Simulation summary

crystal, case, theory, remark, Bader charge on Mo in the ground state [e], "final-state Bader charge of Mo, including the core-hole charge [e]"
Mo(110) slab with a p(2×1) array of O adatoms in threefold-coordinated hollows (½ monolayer), "surface Mo atom (bonded to 2 O and 10 Mo, and to O of the adsorbate; 1.1 Å below the adsorbate-free surface's top heavy atom) beside the adsorbed product of the step H2O → OH* + H* (H2O dissociates at a bond to H), adsorbate coverage of 0.89 per nm²", r2SCAN on r2SCAN+rVV10 geometries, the product may have lower forms, 0.80, 0.35